Calculated properties

With r2SCAN+rVV10, we obtain for WRe3ON7H4 [P3m1] a density of 9.87 g/cm³, an energy above competing phases of 26 meV/atom and a cohesive energy of 5.32 eV/atom.
Calculations on TiWCo6 [P4/mmm] with DFT (r2SCAN) yield a density of 10.68 g/cm³, an energy above competing phases of 94 meV/atom, a cohesive energy of 5.13 eV/atom and a states at Fermi level of 0.51 per eV per atom.
Calculations on Bi3SbTe2 [C2/c] with r2SCAN+rVV10 yield a density of 8.52 g/cm³, an energy above competing phases of 105 meV/atom, a cohesive energy of 2.63 eV/atom and a states at Fermi level of 0.64 per eV per atom.
Calculations on sodium bismuth disulfide (NaBiS2) [P4_12_12] with r2SCAN+rVV10 yield a density of 5.25 g/cm³, an energy above competing phases of 18 meV/atom and a cohesive energy of 3.33 eV/atom.